Calculated properties

Q: What does GGA-PBEsol give for B4 zinc monoxide (-1.6% biaxial strain parallel to (0001))?
A: The E_strained − E_unstrained is 4.111 meV atom⁻¹ and the average in-plane normal stress (+ tensile, − compressive) is -3.506 GPa.

Q: What does DFT-LDA give for tetragonal CrMn₂GaN (P4₂/mmc)?
A: The density is 7.997 g/cm^3, the average nearest-neighbour interatomic distance is 2.006 Å, the lattice constant a is 3.715 Å and the lattice parameter c is 7.391 Å.

Q: What does GGA-PBEsol give for tetragonal TiWTe₈ (P422) (ε_biax = +2.4% in the (001) plane, all other strains zero)?
A: The average nearest-neighbour interatomic distance is 2.827 Å, the shortest W–X distance (X in the first shell) is 2.822 Å and the distance from tungsten to the furthest atom in its first coordination sphere is 2.822 Å.

Q: What does GGA-PBEsol give for rhombohedral Mg₂GeSiO₆ (R3)?
A: The electron effective mass m* is 0.40 m0.

Task: estimate the revPBE result for tetragonal Hf₃TiO₈ (P-42m) (fixed Hf₃ZrO₈ cell).
Answer: computed minimum vertical band gap 3.473 eV

Task: estimate the EAM (force field) result for fcc metallic silver (uniaxial strain ∥ [001]: +2%).
Answer: E_strained − E_unstrained 1.203 meV atom⁻¹ and longitudinal stress in uniaxial tension (+) or compression (−) 1.165 GPa

Task: estimate the MACE-MPA-0 (machine-learned potential) result for hexagonal ScGaO₃ (P6₃/mmc).
Answer: enthalpy of formation -2.84 eV atom⁻¹

Q: What does r2SCAN meta-GGA give for tetragonal Ba₄PbHf₅O₁₅ (P4/mmm) (fixed Ba₄PbTi₅O₁₅ cell) (remark: doubtful)?
A: The hole conductivity effective mass (directional harmonic mean) is 1.220 m0.

Task: estimate the Stillinger-Weber (force field) result for tetragonal Zn₂SSe (P-4m2) (uniaxial strain ∥ [001]: -1.2%).
Answer: E_strained − E_unstrained 0.708 meV atom⁻¹ and longitudinal stress in uniaxial tension (+) or compression (−) -0.874 GPa

Task: estimate the PBE+D3(BJ) result for monoclinic W₂S₃Se (Cm) (under 4 GPa pressure) (remark: doubtful).
Answer: electron effective mass m* 0.45 m0

Task: estimate the GGA-PBE result for tetragonal Ga₃InN₄ (I4/mmm) (remark: doubtful).
Answer: DOS within ~0.2 eV of EF 0.028 states/eV per atom

Q: What does DFT-LDA give for hexagonal NbMnSi (P-62m)?
A: The DOS within ~0.2 eV of EF is 0.770 states/eV per atom, the spin polarisation in the vicinity of the Fermi level is 28.51 % and the largest single-site spin moment (m_max) is 0.534 μ_B.

Q: What does r2SCAN+rVV10 give for orthorhombic diniobium pentoxide (Nb₂O₅) (Pmmn) (+1.5% biaxial strain parallel to (010))?
A: The hole conductivity effective mass (directional harmonic mean) is 2.119 m0.

Task: estimate the GGA-PBE result for monoclinic Sn₂SiGeO₈ (Pm).
Answer: cell volume per atom 10.7 A^3/atom

Q: What does SevenNet-0 (machine-learned potential) give for orthorhombic Sr₂BiTaO₆ (Amm2) (-2% biaxial strain parallel to (010))?
A: The cell volume per atom is 17.0 A^3/atom.

Q: What does PBE+D4 give for monoclinic AgAsO₃ (C2/c) (applied [100]–[010] shear of +1.8%) (remark: doubtful: it includes the strain energy of another functional's geometry)?
A: The E_strained − E_unstrained is 0.028 meV atom⁻¹.

Task: estimate the PBE+U result for LiMgMnF6 (C2/c).
Answer: largest single-site spin moment (m_max) 3.820 μ_B

Task: estimate the MACE-MPA-0 (machine-learned potential) result for rhombohedral cobalt monoaluminide (CoAl) (R-3m) (+1% biaxial strain parallel to (0001)).
Answer: E_strained − E_unstrained 2.142 meV atom⁻¹ and average in-plane normal stress (+ tensile, − compressive) 2.732 GPa

Q: What does GGA-PBEsol give for ZrNbAu2 (Amm2)?
A: The DOS within ~0.2 eV of EF is 1.092 states/eV per atom and the mean Fermi velocity ⟨vF⟩ is 2.786 10⁵ m/s.

Task: estimate the LAK result for monoclinic Sn₇C (Cm).
Answer: DOS within ~0.2 eV of EF 0.237 states/eV per atom

Task: estimate the GGA-PBE result for trigonal InGaAlSb₃ (P3m1) (+1% biaxial strain parallel to (0001)).
Answer: cell volume per atom 32.7 A^3/atom

Q: What does r2SCAN0 give for tetragonal Na₃V₆N₁₁ (P4bm) (ε_biax = +3.6% in the (100) plane, all other strains zero)?
A: The computed minimum vertical band gap is 2.795 eV.

In the lab, MnSe (NaCl type, Fm-3m) shows a band gap of 2.5 eV.
Q: What does GGA-PBE give for NiAs-type manganese monoselenide (remark: doubtful: the gap is so narrow that the bands may be crossed or inverted)?
A: The computed band gap is 0.07 eV.

Task: estimate the GGA-PBEsol result for orthorhombic AgLiMn₂O₄ (Pmm2).
Answer: enthalpy of formation -1.40 eV atom⁻¹

Q: What does PBE+D3(BJ) give for trigonal Sn₂S₃Se (P3m1) (-3% biaxial strain parallel to (11-20))?
A: The E_strained − E_unstrained is 11.11 meV atom⁻¹ and the average in-plane normal stress (+ tensile, − compressive) is -2.629 GPa.

Task: estimate the revPBE result for LaScHf2O7 (C2/c) (C2 order with 33% unlike pairs) (remark: doubtful: it includes the strain energy of another functional's geometry).
Answer: enthalpy of formation -3.20 eV atom⁻¹

Task: estimate the GGA-PBEsol result for trigonal PbHgSSe (P3m1) (remark: doubtful).
Answer: electron effective mass m* 0.11 m0

Q: What does rVV10 give for orthorhombic WMoTe₄ (Pmmn) (uniaxial strain ∥ [001]: +0.75%)?
A: The cell volume per atom is 26.7 A^3/atom.

Task: estimate the GGA-PBE result for a 2D form of tin(IV) oxide (SnO₂) (+1% in-plane uniaxial strain perpendicular to the shortest lattice vector).
Answer: ionization energy 8.31 eV

Task: estimate the rev-vdW-DF2 result for orthorhombic Pb₈SSe₇ (Amm2).
Answer: distance from sulfur to the furthest atom in its first coordination sphere 3.166 Å

Task: estimate the PW91 result for a sheet of GaSe (-0.5% uniaxial strain along a shortest lattice vector).
Answer: E_vac − E_CBM 4.04 eV

Task: estimate the GGA-PBEsol result for cubic Cs₂NaAlCl₆ (Fm-3m) (remark: doubtful).
Answer: hole conductivity effective mass (directional harmonic mean) 1.635 m0